LiAg₃HfTe₄ [P4̄3m, #215]
functional: r2SCAN+rVV10
average volume per atom: 29.7 Å^3/atom

K₂ZnZrSeS₃ [P1, #1]
functional: r²SCAN
mass per unit volume: 2.89 g/cm^3
decomposition energy (negative if stable): 83 meV atom⁻¹
cohesive energy: 3.96 eV/atom

Pt3Sn2 [Cmcm], neutral Pt vacancy, Pt-rich
functional: r²SCAN
formation energy: 0.82 eV

MgZr2O5 [C2/c]
functional: r²SCAN
mass per unit volume: 4.99 g/cm^3
decomposition energy (negative if stable): 89 meV atom⁻¹
cohesive energy: 6.87 eV/atom

Cs3ErAs2 [Pccm]
functional: HSE06
remark: 4f levels left out
calculated bandgap: 1.17 eV

Ba₄Sc₇HfZr₄AsS₂₃ [P1, #1]
functional: r2SCAN+rVV10
mass per unit volume: 3.47 g/cm^3
decomposition energy (negative if stable): 27 meV atom⁻¹
cohesive energy: 5.68 eV/atom

Cr₈PaSn₇GeAs₇O₄₈ [Cmm2, #35]
functional: r2SCAN+U
shear modulus μ: 115 GPa
tensile modulus: 294 GPa

BaBi₂Ru₈O₂₄ [R3̄, #148]
functional: HSE06
calculated min. direct gap: 1.98 eV

Ni₇In₄Sn₃ [P6/m, #175], (0001) face, slab: large
functional: r²SCAN
hydrogen adsorption energy calculated with the r²SCAN functional: -0.79 eV
sulfur adsorption energy calculated with the r²SCAN functional: -1.57 eV
difference in adsorption energies (H minus S) at the r²SCAN level: 0.78 eV

Ba₂YF₇ [C2/c, #15]
functional: HSE06
calculated bandgap: 9.21 eV

Cs₂Rb₃Sr₂Ta₂O₈F₃ [C2, #5], barium at the rubidium position
functional: the study of a defect in HSE06 (with r2SCAN's lattice and size correction)
deepest defect level from the nearest band edge (HSE06): 0.33 eV
impurity donor depth below the bottom of the conduction band with the HSE06 hybrid functional: 0.33 eV

CuFeMo₂O₈ [C2/c, #15]
functional: r2SCAN+U
mass per unit volume: 4.34 g/cm^3
decomposition energy (negative if stable): 29 meV atom⁻¹

Li₃AcN₂ [Ia3̄, #206]
functional: r²SCAN
shear modulus μ: 27 GPa
tensile modulus: 70 GPa

Ba₂Fe₂GeO₇ [P2₁2₁2₁, #19]
functional: r2SCAN+U
compression modulus: 83 GPa

NaNbS₆ [Cmcm, #63], (1 0 1) face
functional: r²SCAN
remark: perhaps lowered by a distortion
E_surf: 0.01 J/m²

Sc₂ZrO [Cmmm, #65]
functional: r²SCAN
total magnetic moment per atom: 0.00 Bohr magnetons per atom